{"formula": "low-density amorphous structure of InGaZnO4 at 5.24 grams per cubic centimetre", "case": "Zn atom (bonded to 4 O; 3.25 Å from the defect) at an O vacancy (charge 0; the missing O was bonded to 1 In, 1 Ga and 1 Zn; nearest metals Ga at 1.5 Å, Zn at 1.7 Å, In at 2.3 Å, Zn at 3.0 Å and Zn at 3.2 Å)", "xc": "r2SCAN", "remark": "not checked against measurements; a learned potential made the glass; the structure isn't a minimum in HSE06; with the core hole its sign may differ", "initial-state zinc 1s core-electron binding energy minus its mean value in the film without defects [eV]": -0.15, "initial-state zinc 1s core-electron binding energy minus that of the same atom without the defect [eV]": 0.00}